Calculated properties

| Formula | Case | Method | Remark | CTL (+1/-1) relative to the o-HfO2 VBM [eV] |
|---|---|---|---|---|
| interstitial H near the interface of orthorhombic HfO2(100) on amorphous SiO2 | 1.5 Å into the amorphous SiO2 from interface 2, bonded to 1 O at charge +1, bonded to 1 Hf + 1 Si at charge -1 | r²SCAN | one site in one model; its depth differs with its charge; the same calculation in HSE06 missed its lab check | 3.62 |